{"compound": "ZnInAlS4", "space_group": "I-4", "method": "DD-RSH-CAM", "calculated band gap [eV]": 3.94}
{"compound": "HfTa3Rh4", "space_group": "Cm", "system": "(001) biaxial strain, ε = +1.6%", "method": "DFT (PBEsol)", "remark": "without LO-TO splitting", "top zone-centre optical mode [cm⁻¹]": 205}
{"compound": "Si2Se3S", "space_group": "P21", "method": "HSE06+D3", "density [g/cm^3]": 3.371, "average distance from each atom to its closest neighbor [Å]": 2.202, "lattice constant a [Å]": 6.033, "lattice parameter b [Å]": 8.284, "c-axis length [Å]": 6.558, "conventional-cell β [degrees]": 102.3}
{"compound": "MnZn5", "space_group": "Cmmm", "method": "hybrid DFT (HSE06)", "E_form [eV per atom]": -0.01}